Relaxed structures from a DFT study of B on Ga's site at the Sb core of the 90° Shockley partial in GaSb (F-43m)

They can include metastable forms and reference structures, such as a clean host or a free molecule. Learned potentials proposed many of the starting structures, and made any amorphous part.

Carriers that the clean core traps (288 Ga and 288 Sb atoms, charge +2), relaxed in r2SCAN:
576
Lattice="21.2393 -21.3152 0.0118 23.7565 21.3152 -0.032 0 0 17.3492" pbc="T T T"
Sb 22.116 -18.204 0.013
Ga 24.595 -17.307 0.013
Sb 16.969 -14.636 0.011
Sb 24.482 -14.65 0.009
Ga 19.478 -13.748 0.013
Ga 26.95 -13.719 0.003
Sb 11.881 -11.095 0.021
Sb 19.44 -11.085 0.009
Sb 26.915 -11.076 0
Ga 21.948 -10.205 0.005
Sb 29.425 -7.566 -0.006
Sb 21.982 -7.543 0.006
Ga 24.489 -6.656 0.001
Ga 31.917 -6.705 0.015
Ga 9.309 -6.621 0.017
Ga 16.981 -6.645 0
Sb 31.964 -4.055 0.016
Sb 9.217 -3.953 0.018
Sb 24.61 -3.994 0.001
Ga 4.151 -3.102 0.018
Ga 19.654 -3.108 0
Ga 27.12 -3.098 -0.007
Sb 20.011 -0.459 0
Ga 1.227 0.452 0.032
Sb 22.86 3.105 -0.005
Sb 38.347 3.062 0.005
Sb 15.523 3.23 -0.001
Ga 25.383 4.012 -0.006
Ga 40.843 4.02 -0.01
Ga 18 4.053 -0.001
Sb 33.098 6.606 0.023
Sb 18.072 6.687 0.005
Sb 25.505 6.67 -0.002
Ga 28.026 7.549 0.001
Ga 35.627 7.525 -0.006
Ga 20.556 7.564 -0.004
Sb 13.123 10.178 -0.016
Sb 20.579 10.212 0.002
Sb 28.067 10.214 -0.001
Ga 15.61 11.041 0.025
Ga 23.066 11.108 -0.007
Ga 30.584 11.099 0.012
Sb 23.026 13.767 -0.01
Sb 30.559 13.771 -0.004
Ga 18.055 14.57 -0.015
Ga 25.52 14.657 -0.011
Sb 25.409 17.317 -0.018
Ga 20.402 18.181 -0.017
Sb 3.769 -0.445 0.097
Ga 8.596 0.433 0.081
Ga 33.073 3.912 0.069
Sb 15.583 13.678 0.066
Ga 34.464 -3.263 0.188
Ga 14.951 0.669 0.332
Sb 34.984 -0.682 0.698
Ga 12.661 0.658 1.337
Sb 37.625 -0.661 1.917
Sb 13.23 -3.859 2.006
Sb 11.877 3.148 2.026
Sb 30.625 -11.102 2.146
Ga 13.174 -6.55 2.096
Ga 15.857 -3.046 2.142
Sb 31.103 -0.5 2.119
Sb 23.729 -0.443 2.148
Ga 26.28 0.46 2.089
Ga 42.51 0.473 2.139
Sb 26.64 3.107 2.15
Ga 7.033 4.055 2.122
Ga 14.293 4.139 2.133
Ga 9.417 7.584 2.102
Ga 24.123 18.194 2.148
Sb 18.384 -18.191 2.179
Ga 20.875 -17.291 2.182
Sb 20.745 -14.638 2.177
Sb 28.184 -14.621 2.154
Ga 15.653 -13.793 2.18
Ga 23.239 -13.754 2.173
Sb 15.649 -11.104 2.171
Sb 23.196 -11.098 2.17
Ga 33.126 -10.291 2.16
Ga 10.623 -10.162 2.193
Ga 18.172 -10.207 2.18
Ga 25.686 -10.204 2.171
Sb 33.112 -7.665 2.164
Sb 25.712 -7.551 2.169
Sb 10.636 -7.464 2.181
Sb 18.21 -7.532 2.186
Ga 20.737 -6.658 2.176
Ga 28.206 -6.676 2.16
Sb 5.457 -3.966 2.195
Sb 20.865 -3.992 2.183
Sb 28.301 -4.018 2.161
Ga 38.002 -3.276 2.168
Ga 30.796 -3.158 2.187
Ga 23.392 -3.094 2.166
Ga 7.968 -3.025 2.229
Sb 16.41 -0.429 2.242
Ga 18.903 0.447 2.2
Ga 5.079 0.458 2.248
Sb 4.593 3.103 2.171
Sb 19.154 3.103 2.171
Ga 36.932 3.862 2.167
Ga 21.65 4 2.166
Ga 29.21 3.969 2.158
Sb 29.298 6.644 2.162
Sb 36.883 6.571 2.156
Sb 21.768 6.658 2.167
Sb 14.352 6.751 2.171
Ga 31.842 7.506 2.205
Ga 16.85 7.555 2.174
Ga 24.266 7.562 2.166
Sb 16.855 10.189 2.189
Sb 24.308 10.223 2.166
Sb 31.87 10.202 2.179
Ga 19.334 11.083 2.17
Ga 26.814 11.115 2.165
Sb 19.292 13.732 2.169
Sb 26.79 13.781 2.161
Ga 21.767 14.635 2.161
Ga 29.3 14.681 2.168
Sb 21.651 17.29 2.151
Sb 23.773 20.855 2.158
Ga 35.587 -6.819 2.274
Sb 34.288 3.01 2.291
Sb 35.558 -4.188 2.375
Sb 7.668 -0.361 2.413
Ga 33.547 0.444 2.614
Sb 12.671 -0.378 3.871
Ga 12.075 -2.976 4.226
Sb 41.224 -0.465 4.245
Ga 29.871 0.447 4.239
Ga 38.649 0.453 4.199
Ga 10.677 4.099 4.226
Sb 24.475 -14.653 4.343
Sb 16.966 -14.648 4.343
Ga 19.476 -13.759 4.343
Ga 26.955 -13.768 4.337
Sb 19.443 -11.097 4.342
Sb 26.902 -11.121 4.335
Ga 29.386 -10.256 4.32
Ga 14.392 -10.158 4.33
Ga 21.95 -10.214 4.339
Sb 21.986 -7.554 4.338
Sb 29.379 -7.623 4.328
Sb 14.411 -7.464 4.303
Ga 31.88 -6.853 4.332
Ga 24.488 -6.657 4.335
Sb 31.879 -4.236 4.33
Sb 24.608 -3.999 4.33
Ga 19.62 -3.085 4.347
Ga 27.113 -3.108 4.326
Sb 27.384 -0.453 4.3
Ga 1.246 0.461 4.329
Sb 15.443 3.101 4.279
Sb 22.873 3.106 4.331
Sb 38.317 3.097 4.32
Sb 8.203 3.223 4.324
Ga 17.929 3.982 4.332
Ga 25.399 4.007 4.321
Ga 40.839 4.007 4.307
Sb 18.04 6.638 4.342
Sb 10.653 6.73 4.256
Sb 25.52 6.672 4.327
Ga 20.53 7.53 4.333
Ga 35.628 7.509 4.335
Ga 13.13 7.593 4.337
Ga 28.042 7.563 4.326
Sb 13.117 10.217 4.341
Sb 20.564 10.185 4.334
Sb 28.091 10.237 4.328
Ga 23.051 11.092 4.334
Ga 30.614 11.144 4.337
Sb 23.014 13.751 4.33
Sb 30.623 13.834 4.329
Ga 18.054 14.592 4.347
Ga 25.507 14.642 4.327
Sb 25.387 17.301 4.319
Ga 20.408 18.198 4.314
Sb 22.123 -18.201 4.35
Ga 24.602 -17.303 4.351
Sb 11.882 -11.106 4.355
Ga 16.956 -6.608 4.351
Ga 9.39 -6.501 4.358
Sb 39.215 -4.074 4.362
Sb 17.048 -3.934 4.361
Sb 9.413 -3.789 4.359
Ga 4.12 -3.117 4.352
Sb 3.755 -0.456 4.353
Sb 19.991 -0.438 4.42
Ga 15.155 0.429 4.392
Ga 22.54 0.454 4.355
Sb 30.436 3.063 4.355
Sb 33.092 6.595 4.405
Ga 15.62 11.027 4.366
Sb 15.602 13.655 4.406
Ga 34.289 -3.291 4.541
Ga 33.056 3.899 4.465
Ga 8.783 0.656 4.681
Sb 33.8 -0.697 5.067
Ga 11.068 0.643 5.691
Sb 31.147 -0.673 6.259
Sb 37.664 -0.506 6.432
Ga 42.489 0.458 6.418
Sb 11.825 3.133 6.374
Ga 9.427 7.571 6.444
Sb 18.357 -18.203 6.514
Ga 20.855 -17.305 6.518
Sb 20.733 -14.648 6.517
Sb 28.183 -14.613 6.522
Ga 23.23 -13.767 6.515
Ga 15.7 -13.741 6.511
Sb 15.671 -11.07 6.495
Sb 23.185 -11.109 6.512
Sb 30.628 -11.106 6.487
Ga 33.117 -10.257 6.521
Ga 10.624 -10.168 6.523
Ga 18.192 -10.195 6.508
Ga 25.675 -10.221 6.502
Sb 25.694 -7.57 6.505
Sb 33.108 -7.63 6.529
Sb 10.636 -7.471 6.522
Sb 18.228 -7.532 6.503
Ga 20.751 -6.657 6.505
Ga 28.188 -6.714 6.5
Ga 13.169 -6.554 6.492
Sb 28.251 -4.07 6.502
Sb 5.431 -3.999 6.511
Sb 20.878 -3.997 6.501
Sb 13.218 -3.861 6.479
Ga 30.741 -3.275 6.479
Ga 37.961 -3.171 6.509
Ga 23.404 -3.1 6.501
Ga 7.93 -3.049 6.508
Sb 23.753 -0.451 6.513
Ga 26.26 0.478 6.491
Sb 4.592 3.118 6.51
Sb 19.131 3.092 6.506
Sb 26.621 3.122 6.501
Ga 14.31 4.001 6.463
Ga 21.641 3.986 6.496
Ga 29.171 4.006 6.494
Ga 37.038 3.99 6.526
Ga 7.045 4.067 6.52
Sb 21.762 6.649 6.502
Sb 14.332 6.651 6.486
Sb 29.283 6.67 6.504
Sb 36.948 6.658 6.502
Ga 16.82 7.521 6.51
Ga 24.265 7.546 6.496
Ga 31.819 7.546 6.541
Sb 16.844 10.164 6.532
Sb 24.305 10.209 6.499
Sb 31.861 10.227 6.515
Ga 19.329 11.055 6.503
Ga 26.811 11.097 6.497
Sb 19.3 13.703 6.5
Sb 26.779 13.762 6.493
Ga 21.766 14.641 6.496
Ga 29.286 14.654 6.492
Sb 21.655 17.302 6.488
Ga 24.129 18.206 6.488
Sb 23.797 20.87 6.464
Ga 35.595 -6.806 6.579
Sb 35.565 -4.175 6.649
Ga 15.812 -3.009 6.553
Sb 7.336 -0.432 6.614
Ga 18.678 0.45 6.579
Ga 4.856 0.456 6.557
Sb 34.519 3.062 6.635
Sb 16.076 -0.349 6.735
Ga 35.237 0.489 6.945
Sb 11.064 -0.413 8.206
Ga 30.138 0.45 8.542
Sb 14.444 -7.513 8.64
Ga 11.722 -3.007 8.553
Sb 27.552 -0.457 8.592
Sb 41.384 -0.467 8.625
Ga 38.901 0.435 8.552
Sb 30.474 3.093 8.635
Ga 10.692 4.082 8.559
Sb 10.645 6.71 8.611
Sb 22.116 -18.204 8.688
Ga 24.595 -17.307 8.688
Sb 16.969 -14.636 8.685
Sb 24.482 -14.65 8.683
Ga 19.478 -13.748 8.688
Ga 26.95 -13.719 8.677
Sb 11.881 -11.095 8.696
Sb 19.44 -11.085 8.684
Sb 26.915 -11.076 8.674
Ga 14.403 -10.192 8.668
Ga 21.948 -10.205 8.68
Ga 29.409 -10.212 8.656
Sb 29.424 -7.566 8.669
Sb 21.982 -7.543 8.68
Ga 24.489 -6.656 8.676
Ga 31.917 -6.705 8.69
Ga 9.309 -6.621 8.691
Ga 16.981 -6.645 8.675
Sb 31.964 -4.054 8.69
Sb 39.206 -4.103 8.654
Sb 9.217 -3.953 8.693
Sb 17.105 -3.983 8.669
Sb 24.61 -3.994 8.676
Ga 4.151 -3.102 8.693
Ga 19.654 -3.108 8.674
Ga 27.12 -3.099 8.667
Sb 20.011 -0.459 8.674
Ga 1.227 0.452 8.706
Ga 22.524 0.457 8.657
Sb 8.266 3.11 8.66
Sb 22.86 3.105 8.67
Sb 38.347 3.062 8.68
Sb 15.523 3.229 8.674
Ga 33.074 3.912 8.743
Ga 25.383 4.011 8.668
Ga 40.842 4.02 8.665
Ga 18 4.053 8.673
Sb 33.098 6.605 8.698
Sb 18.071 6.687 8.68
Sb 25.505 6.67 8.672
Ga 13.133 7.549 8.65
Ga 28.026 7.549 8.676
Ga 35.627 7.525 8.669
Ga 20.556 7.563 8.671
Sb 13.123 10.178 8.658
Sb 20.579 10.212 8.677
Sb 28.067 10.214 8.673
Ga 15.61 11.041 8.699
Ga 23.066 11.108 8.667
Ga 30.584 11.099 8.687
Sb 15.582 13.679 8.741
Sb 23.026 13.766 8.665
Sb 30.559 13.771 8.671
Ga 18.055 14.57 8.66
Ga 25.52 14.657 8.663
Sb 25.409 17.317 8.657
Ga 20.402 18.181 8.658
Sb 3.769 -0.445 8.772
Ga 8.596 0.433 8.756
Ga 34.464 -3.262 8.862
Ga 14.951 0.669 9.006
Sb 34.984 -0.682 9.372
Ga 12.661 0.658 10.012
Sb 37.624 -0.661 10.592
Sb 13.23 -3.859 10.68
Sb 11.877 3.149 10.701
Sb 28.184 -14.621 10.828
Ga 23.239 -13.754 10.848
Sb 15.649 -11.104 10.846
Sb 23.196 -11.098 10.845
Sb 30.625 -11.102 10.82
Ga 33.126 -10.291 10.834
Ga 25.686 -10.204 10.846
Sb 33.112 -7.665 10.839
Sb 25.712 -7.551 10.843
Ga 28.206 -6.676 10.835
Ga 13.174 -6.55 10.771
Sb 28.301 -4.018 10.836
Ga 38.002 -3.276 10.842
Ga 23.392 -3.094 10.841
Ga 15.857 -3.046 10.817
Sb 31.103 -0.5 10.794
Sb 23.729 -0.443 10.823
Ga 26.28 0.46 10.764
Ga 42.51 0.473 10.814
Sb 4.593 3.103 10.846
Sb 19.154 3.103 10.845
Sb 26.64 3.107 10.825
Ga 36.932 3.861 10.842
Ga 21.65 4 10.841
Ga 29.21 3.969 10.833
Ga 7.033 4.055 10.797
Ga 14.292 4.14 10.807
Sb 29.298 6.644 10.836
Sb 36.883 6.571 10.831
Sb 21.768 6.657 10.841
Sb 14.352 6.751 10.845
Ga 9.417 7.584 10.776
Ga 16.85 7.555 10.849
Ga 24.266 7.562 10.84
Sb 24.308 10.223 10.84
Ga 19.334 11.083 10.845
Ga 26.814 11.115 10.839
Sb 19.292 13.732 10.844
Sb 26.79 13.781 10.836
Ga 21.767 14.635 10.835
Ga 29.3 14.681 10.842
Sb 21.651 17.29 10.825
Ga 24.123 18.194 10.823
Sb 23.773 20.855 10.832
Sb 18.384 -18.191 10.853
Ga 20.874 -17.291 10.857
Sb 20.745 -14.638 10.852
Ga 15.653 -13.793 10.854
Ga 10.623 -10.162 10.868
Ga 18.172 -10.207 10.854
Sb 10.636 -7.464 10.855
Sb 18.21 -7.532 10.86
Ga 35.587 -6.819 10.949
Ga 20.737 -6.658 10.851
Sb 5.457 -3.966 10.87
Sb 20.865 -3.992 10.857
Ga 30.796 -3.159 10.861
Ga 7.968 -3.025 10.903
Sb 16.41 -0.429 10.917
Ga 18.902 0.447 10.874
Ga 5.079 0.458 10.923
Ga 31.842 7.506 10.879
Sb 16.855 10.189 10.864
Sb 31.87 10.202 10.853
Sb 35.558 -4.187 11.05
Sb 34.287 3.009 10.966
Sb 7.668 -0.361 11.088
Ga 33.547 0.444 11.288
Sb 12.671 -0.378 12.545
Ga 12.075 -2.976 12.901
Sb 41.224 -0.465 12.919
Ga 29.871 0.448 12.913
Ga 38.649 0.453 12.874
Ga 10.677 4.099 12.901
Sb 10.653 6.73 12.931
Sb 22.123 -18.201 13.025
Ga 24.602 -17.303 13.026
Sb 24.475 -14.653 13.018
Sb 16.966 -14.648 13.017
Ga 19.476 -13.759 13.018
Ga 26.955 -13.768 13.012
Sb 11.882 -11.106 13.029
Sb 19.443 -11.097 13.016
Sb 26.902 -11.121 13.01
Ga 29.386 -10.256 12.995
Ga 14.392 -10.158 13.004
Ga 21.95 -10.214 13.014
Sb 21.986 -7.554 13.012
Sb 29.379 -7.623 13.003
Sb 14.411 -7.464 12.978
Ga 31.879 -6.854 13.007
Ga 24.488 -6.657 13.009
Ga 16.956 -6.608 13.026
Ga 9.39 -6.501 13.032
Sb 31.879 -4.236 13.005
Sb 39.215 -4.074 13.036
Sb 24.608 -3.999 13.005
Sb 17.048 -3.934 13.036
Sb 9.413 -3.789 13.034
Ga 4.12 -3.117 13.027
Ga 19.62 -3.085 13.022
Ga 27.112 -3.108 13.001
Sb 3.755 -0.456 13.028
Sb 27.383 -0.453 12.974
Ga 1.246 0.461 13.004
Ga 22.54 0.454 13.03
Sb 15.443 3.101 12.953
Sb 22.873 3.106 13.006
Sb 30.436 3.063 13.03
Sb 38.317 3.097 12.994
Sb 8.203 3.223 12.998
Ga 17.929 3.982 13.007
Ga 25.399 4.007 12.996
Ga 40.839 4.007 12.982
Sb 18.04 6.638 13.017
Sb 25.52 6.672 13.002
Ga 20.53 7.53 13.008
Ga 35.628 7.509 13.01
Ga 13.13 7.593 13.012
Ga 28.042 7.563 13
Sb 13.117 10.217 13.015
Sb 20.564 10.185 13.009
Sb 28.091 10.237 13.003
Ga 15.62 11.027 13.041
Ga 23.051 11.092 13.009
Ga 30.613 11.144 13.012
Sb 23.014 13.751 13.005
Sb 30.623 13.834 13.003
Ga 18.055 14.592 13.021
Ga 25.507 14.642 13.001
Sb 25.387 17.301 12.993
Ga 20.408 18.199 12.989
Sb 19.991 -0.438 13.094
Ga 15.155 0.43 13.066
Ga 33.056 3.899 13.14
Sb 33.092 6.595 13.08
Sb 15.602 13.655 13.08
Ga 34.288 -3.291 13.216
Ga 8.783 0.656 13.355
Sb 33.799 -0.697 13.742
Ga 11.068 0.643 14.366
Sb 31.146 -0.674 14.933
Sb 11.825 3.133 15.049
Sb 37.664 -0.506 15.107
Ga 42.489 0.458 15.092
Ga 14.31 4.001 15.138
Ga 9.427 7.571 15.119
Sb 23.797 20.87 15.138
Sb 18.357 -18.203 15.188
Ga 20.855 -17.305 15.192
Sb 20.733 -14.648 15.192
Sb 28.183 -14.613 15.197
Ga 23.23 -13.767 15.189
Ga 15.7 -13.741 15.185
Sb 15.671 -11.07 15.169
Sb 23.185 -11.109 15.186
Sb 30.628 -11.106 15.162
Ga 33.117 -10.257 15.196
Ga 10.624 -10.168 15.197
Ga 18.191 -10.195 15.182
Ga 25.675 -10.221 15.176
Sb 25.693 -7.57 15.179
Sb 33.108 -7.63 15.203
Sb 10.636 -7.471 15.197
Sb 18.228 -7.532 15.177
Ga 20.75 -6.657 15.179
Ga 28.187 -6.714 15.174
Ga 13.169 -6.554 15.167
Sb 28.251 -4.07 15.176
Sb 5.431 -3.999 15.186
Sb 20.878 -3.997 15.175
Sb 13.218 -3.861 15.154
Ga 30.741 -3.276 15.154
Ga 37.961 -3.172 15.184
Ga 23.404 -3.1 15.176
Ga 7.93 -3.049 15.182
Ga 15.812 -3.009 15.227
Sb 23.752 -0.451 15.188
Ga 4.856 0.456 15.232
Ga 26.26 0.478 15.166
Sb 4.592 3.118 15.185
Sb 19.13 3.092 15.18
Sb 26.62 3.122 15.176
Ga 21.641 3.986 15.17
Ga 29.17 4.006 15.169
Ga 37.038 3.99 15.201
Ga 7.045 4.067 15.194
Sb 21.762 6.649 15.176
Sb 14.332 6.651 15.161
Sb 29.283 6.67 15.179
Sb 36.948 6.658 15.177
Ga 16.82 7.521 15.185
Ga 24.265 7.546 15.171
Ga 31.819 7.546 15.216
Sb 16.844 10.164 15.207
Sb 24.305 10.209 15.174
Sb 31.861 10.227 15.19
Ga 19.329 11.055 15.177
Ga 26.811 11.097 15.172
Sb 19.3 13.703 15.174
Sb 26.779 13.762 15.168
Ga 21.766 14.641 15.171
Ga 29.286 14.654 15.166
Sb 21.655 17.302 15.162
Ga 24.129 18.206 15.162
Ga 35.596 -6.806 15.254
Sb 35.565 -4.175 15.323
Sb 7.336 -0.432 15.289
Ga 18.678 0.45 15.254
Sb 34.519 3.062 15.31
Sb 16.076 -0.349 15.409
Ga 35.238 0.489 15.621
Sb 11.064 -0.413 16.88
Ga 11.722 -3.007 17.228
Ga 30.139 0.45 17.215
Ga 38.901 0.436 17.226
Ga 10.692 4.082 17.233
Ga 14.403 -10.192 17.343
Ga 29.409 -10.212 17.33
Sb 14.444 -7.513 17.314
Sb 39.206 -4.103 17.328
Sb 17.105 -3.983 17.344
Sb 27.552 -0.457 17.267
Sb 41.384 -0.467 17.299
Ga 22.524 0.457 17.331
Sb 8.266 3.11 17.334
Sb 30.474 3.092 17.309
Sb 10.645 6.71 17.286
Ga 13.133 7.549 17.325
